Calculated properties

formula  system  method  Wiberg index of the scissile Ti–N bond to the leaving group  IAO partial charge of the central Ti [e]  IAO partial charge of the leaving nitrogen atom [e]  WBI of the forming Ti–F bond
first transition state in the aqueous cleavage of the Ti-N bond of Ti(OH)3-NH2 (a cluster model of the oxidised surface of a nitride of Ti) by HF  3 further explicit waters, etchant at 1 mol/L, a path on which the metal first binds the new group; at this point: Ti-F forms  ωB97M-V/SMD//B3LYP-D4  0.41  1.50  -0.77  0.08